Within r2SCAN, La3MoO6 [P63/mcm] is found to have a maximum local magnetic moment of 1.52 Bohr magnetons, a spontaneous magnetization of 0.00 T and a min(E<sub>non</sub>-FM) − E<sub>FM</sub> of -16 meV per magnetic atom. Within r2SCAN+rVV10, IrWO<sub>5</sub> [No. 62] (remark: the magnetic order is undecided) is found to have a maximum local magnetic moment of 0.12 Bohr magnetons, a spontaneous magnetization of 0.03 T and an absolute DOS spin polarization at E<sub>F</sub> of 65 %.